Crystal; Space group; Case; Theory; Remark; Surface energy σ [J/m2]
LaYNiCu (110); F-43m, no. 216; 7.3 Å film; optB88-vdW; doubtful: it includes the strain energy of another functional's geometry; 1.2